harmonic transition-state theory on r2SCAN+rVV10//rev-vdW-DF2 gives the reaction cyclo[CCCCCH(O)CH]* → CCHCH(O)CCC* on Mo(110) (remark: the same calculation in rev-vdW-DF2 missed its lab check on barriers) a log₁₀ of the forward rate constant kf (s⁻¹) at 200 °C of 9.2, a log₁₀ of the forward rate constant kf (s⁻¹) at 300 °C of 9.9, a log₁₀ of the forward rate constant kf (s⁻¹) at 400 °C of 10.5 and a log10(k_rev/s⁻¹) at 300 °C of 1.3.
harmonic transition-state theory on optB88-vdW//rev-vdW-DF2 predicts that CH2C(CH)O* dissociation to CH2C(C)O* + H* at the (10-11) surface of ruthenium (remark: the same calculation in rev-vdW-DF2 missed its lab check on barriers) has a log₁₀ of the forward rate constant kf (s⁻¹) at 200 °C of 9.0, a log₁₀ of the forward rate constant kf (s⁻¹) at 300 °C of 9.8, a log₁₀ of the forward rate constant kf (s⁻¹) at 400 °C of 10.4 and a log₁₀(k_−1/s⁻¹), reverse step, per site with θ = 1 for each reacting adsorbate, T = 300 °C of 5.8.